DFT results

SrO$_2$ (001) (I4/mmm)/InGaP$_2$ (001) (P$\bar{4}$m2) [zincblende (100)] junction by r²SCAN+rVV10 → work of separation 0.460 J/m², shortest distance across 2.18 Å, interface dipole -1.23 eV
Ta$_3$AlC$_2$ (0001) (P6$_3$/mmc)/TaN (100) (Fm$\bar{3}$m) junction by r²SCAN+rVV10 → work of separation 3.75 J/m², shortest distance across 2.23 Å, contact potential 1.93 eV
I4/mcm W5Si3(110) on Fddd Sc2Te3(001) by r²SCAN+rVV10 (remark: this method failed a lab check: work of separation) → work of separation 1.38 J/m²
CdS (110) (F$\bar{4}$3m)/BaMgF$_4$ (010) (Cmc2$_1$) junction, fit 2 by r²SCAN+rVV10 → work of separation 0.288 J/m², shortest distance across 2.44 Å, interface dipole 0.626 eV
Cu$_2$CdSiTe$_4$ (110) (I$\bar{4}$2m)/RbHoS$_2$ (10$\bar{1}$4) (R$\bar{3}$m) junction by r²SCAN+rVV10 → work of separation 0.405 J/m², shortest distance across 2.19 Å, interface dipole 0.644 eV
Ag (111) (Fm$\bar{3}$m)/Bi$_2$Te$_2$S (0001) (R$\bar{3}$m) junction by r²SCAN+rVV10 (remark: this method failed a lab check: work of separation) → work of separation 0.709 J/m²
Cu (111) (Fm$\bar{3}$m)/BaB$_2$Se$_6$ (001) (Cmce) junction by r²SCAN+rVV10 (remark: this method failed a lab check: work of separation) → work of separation 1.00 J/m²
Fm-3m Mg2Sn(111) on F-43m InP(111)A, fit 3 by r²SCAN+rVV10 → work of separation 1.08 J/m², shortest distance across 2.59 Å, interface dipole -0.635 eV
CaF$_2$ (110) (Fm$\bar{3}$m)/Sr$_2$B$_2$O$_5$ (001) (P2$_1$/c) junction by r²SCAN+rVV10 → work of separation 1.59 J/m², shortest distance across 2.26 Å, interface dipole -0.244 eV
VP (10$\bar{1}$0) (P6$_3$/mmc)/CdSe (110) (F$\bar{4}$3m) junction, fit 2 by r²SCAN+rVV10 (remark: this method failed a lab check: work of separation) → work of separation 0.974 J/m²
Fm-3m Ni(111) on R-3c Ga2O3(0001) by r²SCAN+rVV10 (remark: this method failed a lab check: work of separation) → work of separation 1.43 J/m²
Fe (110) (Im$\bar{3}$m)/InSbS$_3$ (001) (Pnma) junction by r²SCAN+rVV10 (remark: this method failed a lab check: work of separation) → work of separation 2.09 J/m²